First-principles data

| Compound | Space group | Functional | Remark | Formation energy [eV/atom] |
|---|---|---|---|---|
| lanthanum copper oxysulfide | P4/nmm, No. 129 | MACE-MPA-0 (machine-learned potential) | - | -2.1 |
| ZrTa2Hf3 | P4/mmm | SevenNet-0 (machine-learned potential) | - | 0.1 |
| TiMnIrSn | F-43m | DFT (LDA) | - | -0.4 |
| Co₃Ga₂Ge₂ | Immm, No. 71 | DFT (LDA) | doubtful: it includes the strain energy of another functional's geometry | -0.3 |
| YSc₂In₃N₆ | P3̄m1, No. 164 | DFT-PBEsol | - | -0.9 |
| ordered CdS₀.₈Se₀.₂ | Cm, No. 8 | DFT-HSE06 | - | -0.8 |
| Ru₂Si | P6̄2m, No. 189 | optB86b-vdW | doubtful: it includes the strain energy of another functional's geometry | -0.3 |
| Ga₄PAsSb₂ | P4̄m2, No. 115 | DFT-HSE06 | - | -0.3 |
| Zr₂N₂O | C2/m, No. 12 | MACE-MPA-0 (machine-learned potential) | - | -2.1 |
| ZrMo₂CN₂ | Imm2, No. 44 | SOGGA | - | -0.7 |
| ZrNb₂N₃ | P4/nmm, No. 129 | r²SCAN+SOC | - | -1.4 |
| Cd2MgZnS2Se2 | Pm | AM05 | doubtful: it includes the strain energy of another functional's geometry | -0.8 |
| Mg₃Pd₄Al₂ | P3̄m1, No. 164 | DFT (LDA) | - | -0.8 |
| Fe₄As₃PTe₄ | P1, No. 1 | DFT (LDA) | doubtful: it includes the strain energy of another functional's geometry | -0.4 |
| ZrRhNiZn | F4̄3m, No. 216 | r²SCAN-L | - | -0.5 |
| Au₃AgZn₄ | R3̄m, No. 166 | DFT-PBEsol | - | -0.2 |
| SrGaP | P4/nmm | DFT-PBEsol | - | -0.7 |
| RuPtAl₂ | P4/mmm, No. 123 | DFT-PBEsol | - | -0.9 |
| CaGaIn₅ | P4/mmm, No. 123 | MS1 | doubtful: it includes the strain energy of another functional's geometry | -0.2 |
| Li₂ReBr₅Cl | P1, No. 1 | r²SCAN+rVV10 | not the ground state | -1.3 |
| Ni₅SiP | P4/mmm, No. 123 | BLYP | - | -0.3 |
| Hf₂VIn | P4/mmm, No. 123 | optB86b-vdW | - | -0.1 |
| Fe₄GaAlSn₂ | Pmmm, No. 47 | MACE-MPA-0 (machine-learned potential) | doubtful: it relaxed to a cell whose proportions differ from the given one's by over 8% | 0.1 |
| CrCdAlF₆ | P312, No. 149 | DFT-PBEsol | doubtful: it relaxed to a cell whose proportions differ from the given one's by over 8% | -2.1 |
| Be2Zn3S2Se3 | R3m | DFT-r2SCAN | - | -0.9 |
| Mg₃Pt₆CoNi₂ | C2/m, No. 12 | AM05 | doubtful: it includes the strain energy of another functional's geometry | -0.4 |
| YZn₃Sb₃ | P6₃/mmc, No. 194 | DFT-PBEsol | - | -0.3 |
| Zn5Pb | R32 | DFT-HSE06 | - | 0.1 |
| HgMg₃TeSe₃ | Amm2, No. 38 | DFT-PBEsol | - | -0.9 |
| K₂AuCoO₄ | Pm, No. 6 | DFT-HSE06 | - | -1.1 |
| SrVP2O8 | C2/m | DFT-HSE06 | - | -2.7 |
| copper silver sulfide | P6₃/mmc, No. 194 | PET-OMat-S (machine-learned potential) | - | 0.0 |